First-principles data

[r2SCAN meta-GGA] CuAu2SbO4 [P1]: magnetic moment = 0.00 μB per atom